{"formula": "LiSe2Y", "sg": "I4_1/amd", "xc": "r2SCAN+D3(BJ)-ATM", "ΔE_f [eV per atom]": -1.97}